Computed values

Crystal & Symmetry & System & Theory & Remark & Result \\
\hline
shorted capacitor with Ta-ended TaN(111) electrodes on both sides of monoclinic (P21/c) Hf0.5Zr0.5O2 (001) & - & 8 cation planes thick, ordered alloy, clamped to the polar phase's lattice, twofold axis a along the polar phase's long axis, rock-salt TaN strained to fit the film, abrupt single-domain model & RPBE on r2SCAN+rVV10 geometries & not checked against measurements; an electrode reconstructed in the reference capacitor & energy relative to the same capacitor with a polar film -39 meV per formula unit; part of the energy relative to the polar capacitor that comes from the two interfaces and the field 0.34 J/m² \\
hexagonal titanium & P6_3/mmc & V substituting for Ti at the I2 intrinsic stacking fault on (0001) & r2SCAN meta-GGA & this method missed its lab check; an electronic state is unsure; this method probably overstates the magnetism & change in the fault energy per 1% of sites (estimated for a dilute random solution) -12.2 mJ/m² \\
Mg-doped Ge (Fd-3m, 6.8×10²⁰ cm⁻³, 1.56 at.% substitutional Mg) & - & regularly spaced neutral dopants, constrained to the pristine r2SCAN cell, no SO coupling, CBM assigned to the L point & LAK on r2SCAN geometries & not checked against measurements & Fermi level below the valence band edge (undoped host with as many holes in rigid bands) 0.486 eV; density of states at the Fermi level (undoped host with as many holes in rigid bands) 4.9e+21 per eV per cm³ \\
adsorbed C2H4 on hydroxylated bixbyite-type Y2O3(111), 3.1 bridging OH/nm² & - & not dissociated, surface concentration 0.52E14 cm-2 & RPBE-D3//r2SCAN+rVV10 & not checked against measurements & adsorption energy (negative if bound) -0.46 eV \\
α-Al2O3(0001) hydroxylated to 15.3 bridging OH/nm² & - & reaction O-H* + SiH2(NMe2)2 → O-SiH2(NMe2)* + HNMe2 (first ligand exchange), 1.37 nm² surface cell & r2SCAN+rVV10 & - & computed gap of the thin slab with its surface states (before the step) 4.97 eV; computed gap of the thin slab with its surface states (after the step, with any gaseous product gone) 4.81 eV \\
cubic gallium monoarsenide & F-43m & Ni_Ga at the Ga core of the 30° Shockley partial dislocation, Burgers vector 1/6⟨112⟩, line along ⟨110⟩, glide plane (111), core structure: glide set, with its core atoms paired along the line, one defect per 16.0 Å of line & dielectric-dependent r2SCAN hybrid on r2SCAN geometries & the same calculation in r2SCAN missed its lab check in Si & binding energy to the dislocation (positive if they attract, Fermi level at mid-gap, charge 0 at the core and -1 in the bulk) 0.33 eV \\
wurtzite gallium mononitride & P6_3mc & Fe–Sn defect pair (FeGa–SnGa), charge +1, spin 5/2, about Cs symmetry, nucleus: N with 3 Ga at 1.95 Å and 1 Fe at 1.96 Å, 1.96 Å from the atom with the most spin, mean of 2 alike & HSE06 hybrid DFT & - & net p spin on the atom (in its PAW sphere) 0.103 electrons \\
amorphous In-Ga-Zn oxide (In:Ga:Zn = 1:1:2) & - & O atom (neighbours Ga at 1.82 Å (which has 4 O), Zn at 1.93 Å (4 O), Ga at 1.93 Å (4 O); 2.91 Å from the defect) at an O vacancy (charge 0; the missing O was bonded to 2 In and 1 Ga; nearest metals Ga at 1.5 Å, In at 1.7 Å, In at 2.2 Å, Ga at 3.3 Å and Ga at 3.5 Å) & r2SCAN ΔSCF & not checked against measurements; a learned potential made the glass & core-level O 1s binding-energy shift (relative to its element's mean in the defect-free film) 0.19 eV \\
Si_Ti substitution in amorphous HfO2 and amorphous SiO2 stacked between TiN(001) electrodes with 1.7 more O atoms per nm² & - & in the electrode's outer plane at interface 1 (with the amorphous HfO2), at a site bonded to 5 N + 1 O, 8.6×10¹³ per cm² & GGA-PBEsol & one site in one model; only its sign was checked against measurements & shift of the electron barrier (positive if the effective work function rises) -0.09 eV \\
zircon-type ZrSiO4 & - & Si-site Pt (PtSi) & r2SCAN meta-GGA & this charge state isn't settled & Bader charge of the Pt atom (defect charge +2) 1.91 e \\
SiCl4 adsorbed on Ni-terminated δ-Ni2Si(100) (axes b < a < c) precovered with 5.7 Cl per nm² & - & 1.05 nm² cell & RPBE//rev-vdW-DF2 & the same calculation in rev-vdW-DF2 missed its lab check on clean surfaces & adsorption energy (negative if bound) 0.30 eV; change in adsorption energy from the clean surface (positive if weaker) 0.22 eV \\
a single V adatom on bare TiN(100) & - & - & r2SCAN+rVV10 & the program warned about an electronic state & distance to the nearest N atom (at its lowest site) 1.92 Å; height above the clean surface's outermost atom (at its lowest site) 1.86 Å; Bader charge (at its lowest site) 0.16 e; magnitude of its Hirshfeld spin moment (at its lowest site) 2.92 μB \\